First-principles data

Crystal	System	Method	Remark	Ead (negative values indicate attraction to the surface) [eV]
BuPO3H2 adsorbed on dried amorphous SiO2, with strained, exposed Si and 1.4 free OH per nm²	molecular adsorption, coverage 0.69 nm⁻²	ωB97M-V//r²SCAN+rVV10	the same calculation in r2SCAN+rVV10 missed its lab check; one small patch, and a learned potential made the glass; the surface is metastable, as it has a lower form; at best metastable, as a reacted form is lower in r2SCAN+rVV10	-2.43